First-principles data

the gas-phase dissociative ionization e⁻ + EtCOMe → CH3CH2C(O)CH2⁺ (rearranged) + H + 2 e⁻ (parent molecule: 2-butanone) was studied in PBE0-D3(BJ)//ωB97X-D3(BJ), where its thermochemical reaction threshold ΔE(0 K) equals 10.69 eV.
Within ωB97M-V/SMD//B3LYP-D4, H<sub>2</sub>SO<sub>4</sub>-promoted Si–O hydrolysis in water of Si(OSiH<sub>3</sub>)<sub>2</sub>(CH<sub>3</sub>)-OSiH<sub>3</sub> (a cluster model of low-k organosilicate glass) (3 additional explicit water molecules, 1 M preassociated etchant, associative pathway) (remark: this method missed its lab check) is found to have a ΔE‡_elec(gas) contribution to ΔG‡ (25 °C) of -13.7 kJ/mol, an implicit solvation contribution to the free energy barrier at 25 °C of 32.9 kJ/mol, a ΔZPE‡ at 25 °C of 5.6 kJ/mol, a thermal enthalpy correction to ΔG‡ (excluding ZPE) at 25 °C of 0.3 kJ/mol and an activation entropy term −TΔS‡ at 25 °C of 58.3 kJ/mol.
Y-doped antipolar orthorhombic Pbca HfO<sub>2</sub> with 6.25% Y on the cation sites and 1.56% charge-compensating O vacancies on the O sites (unstressed, disorder represented by a single Hf<sub>30</sub>Y<sub>2</sub>O<sub>63</sub> quasirandom cell) was studied in r²SCAN+rVV10 (remark: not checked against measurements), where its ΔE relative to the polar Pca2_1 phase equals -14.4 meV per formula unit.
the reaction MoOI2* → MoI2* + O* on Mo(110) was studied in rev-vdW-DF2 (remark: this method missed its lab check; the saddle has no imaginary mode on a rigid slab), where its forward barrier E<sub>a</sub>,fwd, referenced to the adsorbed reactant equals 0.14 eV.
the Al_Ni substitution at the CSL Σ5 (310)[001] symmetric tilt boundary in CaF2-structured NiSi<sub>2</sub> (replacing Ni at the most compressed boundary site, coverage of one solute atom per 0.92 nm²) was studied in DFT-r2SCAN (remark: not checked against measurements), where its solute binding energy relative to a substitutional site in bulk NiSi<sub>2</sub>, negative if bound equals -0.04 eV.
Within r²SCAN ΔSCF on r²SCAN+rVV10 geometries, a Cl atom (in BCl2; bonded to B; one of 2 alike) of reacted BCl3 (split into BCl2 (on O) and Cl (on Si)) on dehydrated a-SiO<sub>2</sub> (strained, exposed Si sites, 1.4 free OH nm⁻²) (adsorption density 0.69 nm⁻²) (remark: its lab check passed, but had no case like this; one small patch, and a learned potential made the glass; the surface is metastable, as it has a lower form; other products may be lower) is found to have an E<sub>B</sub>(Cl 2p3/2) (adsorbate-free surface E<sub>vac</sub> = 0, calibrated to one experimental line) of 206.05 eV.
Within r²SCAN+rVV10, polar orthorhombic (Pca21) ZrO2 with Ba on 6.25% of the cation sites and compensating vacancies on 3.12% of the O sites ((111) film at +2% biaxial strain, one quasi-random Zr30Ba2O62 cell, single domain, axis 1 the long one and 3 along the polarization as counted from fluorite) (remark: not checked against measurements; the polar phase is strongly distorted) is found to have a piezoelectric modulus e<sub>33</sub> of -2.65 C/m2, a piezoelectric modulus e<sub>31</sub> of -2.09 C/m2, a piezoelectric modulus e<sub>32</sub> of -3.32 C/m2, a piezoelectric modulus e<sub>15</sub> of -0.41 C/m2 and a piezoelectric modulus e<sub>24</sub> of 0.52 C/m2.
A Si dangling bond (backed by three Si, a centre of the Pb family) near the interface of nitrided SiO<sub>2</sub> on Si(110) (in the silicon, 0.8 Å away from interface 1) was studied in DFT-HSE06 (remark: one site in one model; this method failed its lab check), where its E<sub>t</sub> − E<sub>v</sub> (+1/0), Si equals 0.10 eV, its trap level depth E<sub>c</sub> − E<sub>t</sub> for the +1/0 transition, relative to E<sub>c</sub> of silicon equals 1.03 eV, its (+1/0) charge transition level above the VBM of amorphous SiO<sub>2</sub> equals 3.58 eV, its (+1/0) charge transition level below the CBM of amorphous SiO<sub>2</sub> equals 3.89 eV, its E<sub>t</sub> − E<sub>v</sub> (0/-1), Si equals 0.96 eV and its trap level depth E<sub>c</sub> − E<sub>t</sub> for the 0/-1 transition, relative to E<sub>c</sub> of silicon equals 0.16 eV.
Within rev-vdW-DF2, iPr-dad adsorbed on Co/Si-terminated CoSi(100) precovered with 15.4 Si per nm² (1.56 nm² cell, iPr-dad: 1,4-diisopropyl-1,4-diazabutadiene) (remark: the surface itself rearranges; an adsorbed state may be short-lived; the layer is metastable) is found to have a shortest N–Si bond length between adsorbate and surface of 1.74 Å, a shortest C–Si bond length between adsorbate and surface of 1.91 Å, a maximum C-C bond length within the adsorbate of 1.57 Å and a longest intra-adsorbate C-N bond length of 1.47 Å.
Within HSE06-D3(BJ) on r²SCAN+rVV10 geometries, a pristine free-standing hexagonal SiO<sub>2</sub> bilayer with one Ar atom on it (remark: r2SCAN+rVV10 missed its lab check on the few such cases measured; partly strain, at r2SCAN+rVV10's lattice constant) is found to have a permeation TS energy (gas-phase reference) of 1.20 eV, a through-plane migration barrier (physisorbed state → TS) of 1.32 eV and an energy barrier from the in-pore well to the highest point of the permeation path of 1.05 eV.
the gas-phase dissociative electron attachment e⁻ + B(CH2tBu)Cl2 → BCl2 + CH2tBu⁻ was studied in B2GP-PLYP-D3(BJ)//ωB97X-D3(BJ) (remark: not checked against measurements), where its thermochemical reaction threshold ΔE(0 K) equals 4.30 eV.
Within DFT-PBEsol, a perovskite BaTiO<sub>3</sub> supercell of 8 formula units with 1 Ti replaced by Mg and another 2 by Ta (lowest-energy configuration found, zero stress, space group Cm, pseudocubic axes with a ≤ b ≤ c) (remark: not checked against measurements; includes local shifts around the defects) is found to have an average a-axis polar displacement of titanium atoms of 0.060 Å, an average polar displacement of Ti along b of 0.099 Å and a c component of the average Ti polar displacement of 0.099 Å.
Within DFT-r2SCAN, P42/nmc-phase ZrO<sub>2</sub> with 6.25% Gd and 3.12% Si cation substitution, compensated by vacancies on 1.56% of the O sites (unstressed, disorder represented by a single Zr<sub>29</sub>Gd<sub>2</sub>SiO<sub>63</sub> quasirandom cell) (remark: not checked against measurements) is found to have a direction-averaged optical permittivity of 4.96.
Within HSE06 (partly with r²SCAN force constants) + T-matrix and Boltzmann transport, the Pd<sub>Si</sub> defect in 4H-SiC (P6<sub>3</sub>mc) (4H structure, defect on Si_h with net charge -1 and 3 unpaired electrons, carrier scattering not included, 1e20 defects per cm³) (remark: the same calculation in r2SCAN missed its lab check on dopants that give free carriers; leaves out scattering by the defect's spin or reorientation; from a small supercell, whose images affect the defect strongly) is found to have an average inverse relaxation time for phonon-defect scattering at 2 THz (mass term only) of 0.69 ns⁻¹, an average inverse relaxation time for phonon-defect scattering at 3 THz (mass term only) of 5.1 ns⁻¹, an average inverse relaxation time for phonon-defect scattering at 4 THz (mass term only) of 31 ns⁻¹, an average inverse relaxation time for phonon-defect scattering at 6 THz (mass term only) of 360 ns⁻¹, an average inverse relaxation time for phonon-defect scattering at 8 THz (mass term only) of 86 ns⁻¹ and an average inverse relaxation time for phonon-defect scattering at 12 THz (mass term only) of 64 ns⁻¹.
Within harmonic transition-state theory on r²SCAN+rVV10//rev-vdW-DF2, Al(N(CH<sub>3</sub>)<sub>2</sub>)3F* → Al(N(CH<sub>3</sub>)<sub>2</sub>)2F* + N(CH<sub>3</sub>)<sub>2</sub>* on the Al/Rh-terminated RhAl(110) surface (remark: the same calculation in rev-vdW-DF2 missed its lab check on barriers; DFT didn't follow the whole path) is found to have a log10 k<sub>f</sub>(200 °C) in s⁻¹ of 7.1, a log10 k<sub>f</sub>(300 °C) in s⁻¹ of 8.0, a log10 k<sub>f</sub>(400 °C) in s⁻¹ of 8.7 and a log10 k<sub>b</sub> (s⁻¹ per site, unit coverages) at 300 °C of 3.8.
the gas-phase dissociation GeH3(vinyl) → GeH3 + C2H3 was studied in PBE0-D3(BJ)//ωB97X-D3(BJ) (remark: not checked against measurements), where its ΔE<sub>diss</sub>(0 K) equals 3.54 eV.
Within scalar-relativistic r²SCAN, an isolated system of one neutral phosphorus atom and one neutral rhenium atom (putative electronic ground state) is found to have an energy of the HOMO with the atoms 2 Å apart of -4.67 eV.
Within LAK on r²SCAN geometries, P-doped SnO<sub>2</sub> (P42/mnm, 4.17% of Sn sites substituted, 1.1×10²¹ cm⁻³) (periodic neutral impurities, r2SCAN lattice of the undoped host, spin-orbit coupling neglected) (remark: not checked against measurements) is found to have a v<sub>doped</sub>/v<sub>undoped</sub> (band velocity at the Fermi surface, supercell folding corrected) of 1.01, a Fermi-surface spectral weight of the unfolded band of 95 %, a proportion of the band's wavefunction weight on P sites at E = E<sub>F</sub> of 2.8 % and a projection of the pristine host band onto the atom the dopant replaces, at the Fermi surface of 2.3 %.
the gas-phase ion-pair formation e⁻ + ZnMe(O2CH) → ZnMe⁺ + O2CH⁻ + e⁻ was studied in CCSD(T)//ωB97X-D3(BJ) (remark: not checked against measurements), where its thermochemical reaction threshold ΔE(0 K) equals 8.59 eV.
Within B3LYP-D4/C-PCM with 12 explicit outer waters, [Ga(C<sub>6</sub>H<sub>6</sub>O<sub>7</sub>)(H<sub>2</sub>O)<sub>4</sub>]⁺(aq) (octahedral, singlet, ligand bound by 1 alcohol O and 1 carboxyl O, protonated at carboxyl O ×2; ligand, in any protonation state: citrate) is found to have a mean bond length from Ga to the ligand's alcohol O of 1.920 Å, a mean gallium–carboxyl oxygen bond length of 1.984 Å, a mean Ga–O(water) bond distance of 2.023 Å, a no. of H-bonds donated to outer H₂O of 8 and a number of H-bonds accepted by the solute from the outer waters of 5.
Within ωB97X-D3(BJ), gaseous MnI⁻ (sextet, anion of: manganese monoiodide) is found to have a Hirshfeld charge of the manganese atom of -0.41 e, a Hirshfeld charge of the iodine atom of -0.59 e, a Hirshfeld spin on Mn of 4.94 and a Hirshfeld spin on I of 0.06.
Within DFT-PBEsol, Cl at the Σ5 (210)[001] symmetric tilt grain boundary in fcc Cu (one solute atom per 0.86 nm²) (remark: only its sign in r2SCAN was checked against measurements) is found to have a Δ(2γ_int) per solute atom in the Rice-Wang model, solute in the as-cleaved position (negative = embrittling) of -2.79 eV.
Within DFT-r2SCAN, interstitial F at the coincidence interface of Al-terminated θ-CuAl2(001) with O-terminated α-quartz SiO2(0001) (one solute per 1.08 nm² of interface, lattice-matched at 3:5 surface cells with a 15° twist, mismatch strain of 3.5% and -0.4% taken up by SiO<sub>2</sub>) (remark: this method missed its lab check; an idealized interface, with no sites tried inside the SiO2; the partner has distorted; the conductor would break within itself first; the fracture surfaces are metastable; the bare oxygen-rich face may have a lower form) is found to have a free-surface minus interface segregation energy per solute atom (Rice-Wang, negative = embrittling), with the solute on the CuAl<sub>2</sub> fracture surface of 0.39 eV and a ΔW<sub>sep</sub> (solute on the CuAl<sub>2</sub> fracture surface) of 0.06 J/m2.
the (10-10) 180° domain wall in wurtzite ZnO (IDB* zigzag inversion domain boundary, +5% biaxial strain perpendicular to the c axis) was studied in r²SCAN+rVV10, where its avg. Zn bond length, mid-domain equals 2.003 Å, its l<sub>av</sub>(Zn), domain wall equals 2.008 Å and its mean bond length about Zn atoms at the energy maximum along the wall-migration path equals 2.021 Å.
ZnYGe (P6<sub>3</sub>/mmc) (r2SCAN lattice parameters and atomic positions) was studied in DFT-HSE06, where its average Fermi velocity equals 6.57 ×10⁵ m/s.
gaseous Ta(NtBu)(NMe2) (name: (tert-butylimido)(dimethylamido)tantalum) was studied in B2GP-PLYP-D3(BJ)//ωB97X-D3(BJ) (remark: not checked against measurements), where its ionisation energy (vertical) equals 6.02 eV, its IP_ad equals 5.93 eV, its electron affinity at the fixed neutral geometry equals 0.26 eV, its EA_ad equals 0.48 eV and its vertical detachment energy (VDE) of the anion equals 1.09 eV.
interstitial H near the a-Al<sub>2</sub>O<sub>3</sub>/a-InGa<sub>3</sub>Zn<sub>2</sub>O<sub>8</sub> interface (z = 4.0 Å into a-InGa<sub>3</sub>Zn<sub>2</sub>O<sub>8</sub> (z = 0 at interface 1), nearest bonded atoms 1 O at q = +1, 1 Ga and 1 Zn at q = -1) was studied in HISS (remark: one site in one model; a metastable level in HSE06; includes a wider rearrangement of the stack; the same calculation in HSE06 missed its lab check), where its (0/-1) charge transition level above the VBM of amorphous InGa<sub>3</sub>Zn<sub>2</sub>O<sub>8</sub> equals 1.31 eV.
Hf<sub>0.5</sub>Zr<sub>0.5</sub>O<sub>2</sub> (polar orthorhombic Pca2₁) doped with Ni on 6.25% of the cation sublattice and charge-balanced by vacancies on 3.12% of O sites (stress-free, one Hf<sub>15</sub>Zr<sub>15</sub>Ni<sub>2</sub>O<sub>62</sub> SQS, monodomain, 1 = long axis, 3 = polarization direction with fluorite as the nonpolar reference) was studied in r²SCAN+rVV10 (remark: not checked against measurements), where its piezoelectric modulus e<sub>33</sub> equals -0.84 C/m2, its piezoelectric modulus e<sub>31</sub> equals -0.75 C/m2, its piezoelectric modulus e<sub>32</sub> equals -1.19 C/m2, its piezoelectric modulus e<sub>15</sub> equals -0.04 C/m2 and its piezoelectric modulus e<sub>24</sub> equals 0.69 C/m2.
Within r²SCAN on HSE06 geometries, the V<sub>Al</sub> defect in theta-Al<sub>2</sub>O<sub>3</sub> (charge +1, spin 1, on the Al site with 4 O at a mean 1.77 Å, about C1 symmetry, nucleus: O with 2 Al at 1.89 to 1.90 Å, with the most spin) (remark: the state is in doubt) is found to have an e²qQ/h for ¹⁷O of -14.9 MHz and a Voronoi spin population of the atom of 0.867 electrons.
Within DFT-r2SCAN, interstitial H near the a-HfO<sub>2</sub>/a-In<sub>2</sub>O<sub>3</sub> interface (depth of 0.9 Å in amorphous HfO<sub>2</sub> from interface 2, 1 O neighbor(s) in charge state +1, 2 In neighbor(s) in charge state -1) (remark: one site in one model; one charge is only metastable; not converged with the cell's size; the same calculation in HSE06 missed its lab check) is found to have a (+1/-1) charge transition level above the VBM of amorphous In<sub>2</sub>O<sub>3</sub> of 3.06 eV.
Within DFT-HSE06, wurtzite-type Ga<sub>0.75</sub>Sc<sub>0.25</sub>N with boron substituted on 12.5% of the cation sites (zero external stress, random alloy modelled by one Ga<sub>30</sub>Sc<sub>12</sub>B<sub>6</sub>N<sub>48</sub> SQS, no domain walls) (remark: not checked against measurements) is found to have a piezoelectric modulus e<sub>33</sub> of 2.06 C/m2, a piezoelectric modulus e<sub>31</sub> of -0.45 C/m2, a piezoelectric modulus e<sub>15</sub> of -0.18 C/m2 and an e31,f of -1.42 C/m2.
Within DFT-HSE06, Si on Ga's site next to a vacancy of In in InGaZnO4 (P2/m) (Ga and Zn ordered in rows, charge -1, spin 1/2, on the In site with 6 O at a mean 2.19 Å, about C1 symmetry, nucleus: Si with 4 O at 1.62 to 1.68 Å, part of the defect, 3.82 Å from the atom with the most spin) is found to have a Voronoi spin population of the atom of 0.000 electrons.